Calculated properties

Formula; Symmetry; System; Method; Remark; Result
ordered W₀.₂₅Mo₀.₇₅Te₂; Pmm2, orthorhombic; -; rev-vdW-DF2; doubtful; orientationally averaged effective hole mass (harmonic average) 1.535 mₑ
ordered Sc₀.₈Al₀.₂N; R3̄m, rhombohedral; -; SCAN; -; orientationally averaged effective hole mass (harmonic average) 0.407 mₑ
ordered Hf₀.₅Zr₀.₅SSe; P3m1, trigonal; +2.4% biaxial strain in the (0001) plane, other dimensions held; LDA+SOC; -; "orientationally averaged effective hole mass (harmonic average) 0.450 mₑ; total energy per atom referenced to zero strain 12.35 meV atom⁻¹; average of the two in-plane principal stresses (tension taken as positive) 3.526 GPa"
sodium molybdate; Cmcm, orthorhombic; -; PBE; doubtful; orientationally averaged effective hole mass (harmonic average) 4.026 mₑ
ordered Ba₀.₅Ca₀.₅TiO₃; Amm2, orthorhombic; -; r2SCAN; -; orientationally averaged effective hole mass (harmonic average) 1.309 mₑ
GeSi4; R3m; +1.5% biaxial strain in the (0001) plane, other dimensions held; PBE; -; orientationally averaged effective hole mass (harmonic average) 0.201 mₑ
tin tetrachloride; P2/c, monoclinic; -; PBE+D3(BJ); doubtful; orientationally averaged effective hole mass (harmonic average) 1.931 mₑ
cinnabar (HgS); P3221; -; PBEsol+D3(BJ); -; orientationally averaged effective hole mass (harmonic average) 1.679 mₑ
GaB3N2P2; Cm; -; GFN1-xTB (tight binding); -; "orientationally averaged effective hole mass (harmonic average) 0.375 mₑ; VRH shear modulus G 79.81 GPa; Young's modulus E in the Hill approximation 204.9 GPa; Poisson's ratio νH in the Hill approximation 0.284; theoretical Vickers hardness (Hv, empirical model) 12.05 GPa"
HfZrO4; P-4m2; +1% uniaxial strain along [001]; PBE; doubtful; orientationally averaged effective hole mass (harmonic average) 1.299 mₑ
GeSi₂; Cm, monoclinic; at 4 GPa; mBJ; -; orientationally averaged effective hole mass (harmonic average) 0.250 mₑ
ordered SrHf₀.₅Ti₀.₅O₃; P4/mmm, tetragonal; -; r2SCAN; doubtful; orientationally averaged effective hole mass (harmonic average) 1.237 mₑ
Ba2TiSnO6; Pmm2; at 9 GPa; PBE; doubtful; orientationally averaged effective hole mass (harmonic average) 1.078 mₑ
LaIn₂BO₆; R32, rhombohedral; -; PBE; doubtful; orientationally averaged effective hole mass (harmonic average) 1.446 mₑ
ordered In₀.₂₅Ga₀.₂₅Al₀.₅P; Cm, monoclinic; -4.5% biaxial strain in the (001) plane, other dimensions held; PBEsol; -; "orientationally averaged effective hole mass (harmonic average) 0.303 mₑ; total energy per atom referenced to zero strain 57.16 meV atom⁻¹; average of the two in-plane principal stresses (tension taken as positive) -10.28 GPa"
ordered K₀.₅Li₀.₅TaO₃; R3, rhombohedral; -; PBE; doubtful; orientationally averaged effective hole mass (harmonic average) 1.947 mₑ
ordered W₀.₅Mo₀.₅Te₂; P3̄m1, trigonal; -; PBE; doubtful; orientationally averaged effective hole mass (harmonic average) 0.556 mₑ
ordered Cd₀.₅Zn₀.₅Sn₂O₅; Amm2, orthorhombic; -; PBEsol; doubtful; orientationally averaged effective hole mass (harmonic average) 1.233 mₑ
SbGaAlN₃; Cc, monoclinic; -; PBEsol; -; orientationally averaged effective hole mass (harmonic average) 1.127 mₑ
ordered SnS₁.₅Se₀.₅; P3m1, trigonal; -1% biaxial strain in the (0001) plane; optB88-vdW; -; "orientationally averaged effective hole mass (harmonic average) 0.590 mₑ; total energy per atom referenced to zero strain 1.991 meV atom⁻¹; average of the two in-plane principal stresses (tension taken as positive) -1.319 GPa"
Pb8S2Se3Te3; Pmm2; +1% uniaxial strain along [001]; PBE; doubtful; orientationally averaged effective hole mass (harmonic average) 0.437 mₑ
NaLiTaVO₆; R3, rhombohedral; -1.2% biaxial strain in the (11-20) plane; LDA; -; "orientationally averaged effective hole mass (harmonic average) 3.334 mₑ; total energy per atom referenced to zero strain 2.683 meV atom⁻¹; average of the two in-plane principal stresses (tension taken as positive) -3.139 GPa"
ordered W₀.₅Mo₀.₅S₂; P6̄m2, hexagonal; +1% biaxial strain in the (0001) plane; PBE+D3(BJ); -; "orientationally averaged effective hole mass (harmonic average) 0.636 mₑ; total energy per atom referenced to zero strain 3.109 meV atom⁻¹; average of the two in-plane principal stresses (tension taken as positive) 2.820 GPa"
BaPbTi2O6; Pmm2; on the lattice of BaPbZr2O6; PBEsol; doubtful; orientationally averaged effective hole mass (harmonic average) 1.251 mₑ